{"compound": "Na2CaSnTe4 (sodium calcium tin telluride)", "space_group": "I-42m", "method": "r²SCAN, of the electrons alone, at long wavelengths", "birefringence Δn": 0.049, "optical index n": 2.724}